{"compound": "Si vacancy with added 3 H near the interface of nitrided SiO2 on 4H-SiC(11-20)", "system": "2.2 Å into the 4H-SiC from interface 1", "method": "HISS", "remark": "one site in one model; shallow levels aren't counted", "stable charge state q at E_F = E_V (4H-SiC) [e]": 1, "equilibrium defect charge with E_F aligned to the bottom of the conduction band of 4H-SiC [e]": -1}
{"compound": "near-interfacial oxygen vacancy in the SiO2/Ge(001) system", "system": "0.5 Å into the amorphous SiO2 from interface 1, total charge 0, reaction: Si-Ge + H2 → Si-H + H-Ge", "method": "RPBE", "remark": "one path at one site in one model; an end point may not be fully relaxed; may include a change elsewhere in the stack; the path dips below its start; the reactants have a lower arrangement; not checked against measurements", "E_FS − E_IS [eV]": -0.35}
{"compound": "aluminum nitride (AlN)", "system": "vacant Al site paired with a S dopant on a N site, charge +1, spin 3/2, about Cs symmetry, nucleus: Al with 4 N at 1.88 to 1.90 Å, 1.88 Å from the atom with the most spin", "method": "DD-PBE0 on HSE06 geometries", "remark": "the ground state is unsure", "²⁷Al C_Q [MHz]": 3.54, "atomic spin population (Voronoi partitioning) [electrons]": -0.004}
{"compound": "bare ZrN(100)", "system": "ordered monolayer of the carboxylic acid C19H38O2 (R-COOH → RCOO* + ½ H2, R = octadecyl), 3.82 molecules per nm², 2 per cell", "method": "optB88-vdW on rev-vdW-DF2 geometries", "remark": "this kind of calculation missed its lab check; such changes were mostly too negative; noisy by about 0.05 eV", "work function shift relative to the uncoated surface [eV]": 0.20}
{"compound": "gallium zinc oxide (amorphous, 1 Ga per 2 Zn)", "system": "O atom (bonded to 4 Zn; 3.95 Å from the defect) at interstitial H (charge -1; as a hydroxyl; nearest metals Ga at 2.3 Å, Zn at 2.4 Å, Ga at 2.6 Å, Ga at 2.7 Å and Zn at 2.8 Å)", "method": "LAK on r2SCAN geometries", "remark": "such values missed their lab check; a learned potential made the glass; it may ionize in a larger cell; metals trap two of the electrons, and in HSE06 such forms are almost never as stable as charge +1", "¹⁷O NMR quadrupolar coupling parameter C_Q [MHz]": -1.65}
{"compound": "amorphous form of InGaZnO4", "system": "O atom (bonded to 2 In and 2 Zn; 3.30 Å from the defect) at interstitial H (charge +1; as a hydroxyl; nearest metals In at 2.5 Å, Zn at 2.5 Å, Zn at 2.5 Å, Ga at 2.8 Å and Zn at 3.1 Å)", "method": "LAK on r2SCAN geometries", "remark": "such values missed their lab check; a learned potential made the glass", "¹⁷O NMR quadrupolar coupling parameter C_Q [MHz]": 2.98}
{"compound": "monoclinic ZrO2", "space_group": "P21/c", "system": "La on Zr's site next to a vacancy of O, charge +2, spin 1/2, on the O site with 3 Zr at a mean 2.09 Å, about C1 symmetry, nucleus: Zr with 7 O at 2.04 to 2.62 Å, 2.62 Å from the atom with the most spin", "method": "DD-PBE0 on HSE06 geometries", "remark": "the isotropic part lacks core polarization", "⁹¹Zr dipolar hyperfine term T (A∥ = a_iso + 2T) [MHz]": -0.32}
{"compound": "GaN(0001), with OH on three in four of the top Ga atoms and H2O on the rest", "system": "reaction O-H* + Si2Cl6 → O-Si(SiCl3)Cl2* + HCl (first ligand exchange; SiCl3 = trichlorosilyl), 1.05 nm² cell", "method": "rev-vdW-DF2//r2SCAN+rVV10", "remark": "not checked against measurements; a more strongly bound state lies off this path; other bonds change too; the polar slab has an unscreened field", "reactant adsorption energy (negative if bound) [eV]": -0.46}
{"compound": "rutile (titanium dioxide)", "system": "vanadium dopant on a Ti site, charge 0, spin 1/2, about C2v symmetry, nucleus: Ti with 6 O at 1.94 to 1.98 Å, 3.58 Å from the atom with the most spin, mean of 4 alike", "method": "r2SCAN on HSE06 geometries", "remark": "not checked against measurements; its structure isn't quite that of the measured centre", "C_Q(⁴⁷Ti) [MHz]": -17.2}
{"compound": "interstitial H in amorphous In-Ti-O with an In/Ti atomic ratio of 5/1", "system": "mean over sites", "method": "DD-PBE0", "remark": "a learned potential made the glass; not checked against measurements; single trapped electrons weren't searched, and may be lower in hybrids", "charge transition level ε(+1/-1) below the CBM with the -1 state restricted to the hydride [eV]": -0.63}
{"compound": "slab of Si(111) whose top-layer atoms are each capped with one H", "system": "etch step (*Si)3Si• + IF5(g) → (*Si)3SiF + IF4(g) (the dangling bond taking F from IF5), 1.15 nm² cell", "method": "HSE06-D3(BJ)//r2SCAN+rVV10", "remark": "not checked against measurements", "E_ads of the reactant (negative if bound) [eV]": -0.42, "reaction energy ΔE_r (free reactants → free products) [eV]": -1.73}
{"compound": "Si0.5Ge0.5(100)-(2×1), with one H on each dimer atom", "system": "band of the rock of CH3 bonded to N (mixed with the rock of CH3 bonded to C; the lower in wavenumber of 2 such; 6 modes per cell) at the reacting site after the step Si-H* + Hf(NEtMe)4 → Si-Hf(NEtMe)3* + HNEtMe, 1.2 nm² cell", "method": "r2SCAN+rVV10", "remark": "not checked against measurements; one random arrangement of the alloy; the product may have lower forms", "IR intensity per cell with the field normal to the surface [km/mol]": 10}
{"compound": "body-centered cubic tantalum", "system": "interstitial He (He_i) diffusion, path: the lowest for long-range travel", "method": "r²SCAN", "remark": "the same calculation in PBEsol missed its lab check", "lowest principal value of the elastic dipole difference, saddle point minus orientation-averaged ground state (positive = expansive) [eV]": 0.0, "ΔP_2 (ΔP_1 ≤ ΔP_2 ≤ ΔP_3), principal values of the saddle-point elastic dipole minus the orientation-averaged ground-state dipole, positive = expansive [eV]": 0.2, "max. principal value of the migration dipole tensor, transition state minus orientational average of the ground state (> 0 for expansion) [eV]": 1.2}
{"compound": "hydroxylated α-cristobalite SiO2(101) (4.9 OH/nm², single silanols)", "system": "etch step (*O)ZrF3 + HCl(g) → *OH + ZrClF3(g) (HCl breaking the last Zr-O back bond; once the site has reacted with 2 HF; Zr in place of the reacting Si atom; the site also has a dative bond to *OH), 1.63 nm² cell", "method": "transition-state theory on RPBE//r2SCAN+rVV10", "remark": "r2SCAN+rVV10 missed its lab check on barriers", "base-10 logarithm of the reaction rate in s⁻¹ per unoccupied site, starting from the gaseous reactant at 1 Torr and 25 °C": -14.3, "base-10 logarithm of the reaction rate in s⁻¹ per unoccupied site, starting from the gaseous reactant at 1 Torr and 250 °C": -7.3, "base-10 logarithm of the reaction rate in s⁻¹ per unoccupied site, starting from the gaseous reactant at 1 Torr and 600 °C": -3.5}
{"compound": "amorphous In-Ga-Zn oxide (In:Ga:Zn = 1:3:6)", "system": "Ga atom (bonded to 4 O; to 5 O without the defect; 2.17 Å from the defect) at an O vacancy (charge +2; the missing O was bonded to 1 In, 1 Ga and 2 Zn; nearest metals Ga at 2.2 Å, Zn at 2.2 Å, Zn at 2.3 Å, In at 2.5 Å and Zn at 2.9 Å)", "method": "r²SCAN", "remark": "such values missed their lab check; a learned potential made the glass", "⁷¹Ga NMR quadrupolar coupling parameter C_Q [MHz]": 20.8, "electric-field-gradient (EFG) asymmetry η": 0.73}
{"compound": "zinc telluride (ZnTe)", "system": "vacant Zn site paired with a P dopant on a Te site, in its lowest form at each charge", "method": "HSE", "remark": "the pair may not be bound; not checked against measurements", "(2-/3-) charge transition level above the VBM [eV]": 1.69, "linear pressure coefficient of ε(-2/-3) − E_VBM [meV/GPa]": -29, "pressure derivative of the (-2/-3) level depth below the conduction-band minimum [meV/GPa]": 138}
{"compound": "the reaction CO* → C* + O* on Al/Cu-terminated θ-CuAl2(101)", "method": "harmonic transition-state theory on r2SCAN+rVV10//rev-vdW-DF2", "remark": "the same calculation in rev-vdW-DF2 missed its lab check on barriers", "log10 of the rate constant of the forward reaction in s⁻¹ at 200 °C": 6.5, "log10 of the rate constant of the forward reaction in s⁻¹ at 300 °C": 7.6, "log10 of the rate constant of the forward reaction in s⁻¹ at 400 °C": 8.3, "log10 γ at 300 °C, γ = reaction probability per gas-surface collision": -2.6}
{"compound": "bare (10-10) surface of wurtzite ZnO", "system": "etch step SF4(g) → F (on 2 Zn) + SF3 (on 1 O) (SF4 breaking its S-F bond), 1.34 nm² cell", "method": "HSE06-D3(BJ)//r2SCAN+rVV10", "remark": "the saddle covers only a later part of the step", "computed thin-slab band gap including surface states at the transition state [eV]": 2.56}
{"compound": "gas-phase proton-transfer reaction BBr(OH)2 + H2O → B(OH)3 + HBr", "method": "PBE0-D3(BJ)//ωB97X-D3(BJ)", "H(products) − H(reactants) at 298 K [kJ/mol]": -47.9}
{"compound": "HCl/β-Ga2O3(010) (reconstructed, initially bare, HCl coverage 10.2 nm⁻²)", "system": "removal of one surface atom as GaCl3(g), 1.37 nm² cell", "method": "HSE06//r2SCAN+rVV10", "remark": "not checked against measurements; a rebuilt layer, which a real surface needn't reach; an upper bound", "ΔE_removal at the most favorable site found, with any ligands drawn from the surface [eV]": 0.48}
{"compound": "indium gallium oxide (amorphous, 2 In per 1 Ga)", "system": "O atom (neighbours Ga at 1.90 Å (which has 4 O), In at 2.06 Å (4 O), In at 2.16 Å (5 O); 2.0 Å from the defect) at an O vacancy holding one H (charge -1; as H on metal; the missing O was bonded to 3 In and 1 Ga; nearest metals In at 1.9 Å, Ga at 2.1 Å, In at 2.1 Å, In at 2.6 Å and In at 3.3 Å)", "method": "r2SCAN ΔSCF", "remark": "not checked against measurements; a learned potential made the glass; the structure isn't a minimum in HSE06; it may ionize in a larger cell; metals trap two of the electrons, and in HSE06 such forms are almost never as stable as charge +1; without the cell's charged background, about 0.2 eV higher per unit of positive charge", "oxygen 1s core-level binding energy minus its mean value in the film without defects [eV]": 0.16}
{"compound": "reaction Ru(MeCp)2* → Ru(MeCp)* + (MeCp)* on Ru(0001) precovered with 1.3 (MeCp) per nm²", "system": "1.59 nm² cell", "method": "harmonic transition-state theory on rev-vdW-DF2", "remark": "this method missed its lab check on clean surfaces' barriers; DFT didn't follow the whole path; may be too fast, as any rise to the separated fragments isn't counted", "log10 of the rate constant of the forward reaction in s⁻¹ at 200 °C": -1.5, "log10 of the rate constant of the forward reaction in s⁻¹ at 300 °C": 1.1, "log10 of the rate constant of the forward reaction in s⁻¹ at 400 °C": 2.9, "log10 of the reactive sticking coefficient at 300 °C, neglecting site blocking by the layer": -7.5}
{"compound": "an extra Mn atom in amorphous HfSiO4", "system": "charge +1, Fermi level at mid-gap, mean over cells' lowest sites", "method": "r²SCAN", "remark": "not checked against measurements; a learned potential made the glass; charge or spin leaves the guest in some cells", "dissolution energy relative to bulk Mn [eV]": 0.27, "solution energy with a gas-phase Mn atom as reference [eV]": -2.95}
{"compound": "iridium monosilicide (IrSi)", "space_group": "Pnma", "system": "interstitial Br (Br_i) diffusion, at rest Br takes a site of Si and pushes that atom out, at the highest saddle for diffusion in three dimensions, Br next to 4 Si and 2 Ir, host Si displaced off the lattice sites", "method": "r²SCAN", "closest Br-Si contact [Å]": 2.43, "closest Br-Ir contact [Å]": 2.49, "distance from Br to the nearest ideal Si lattice site (vacant) [Å]": 1.35, "jump length of Br [Å]": 1.96}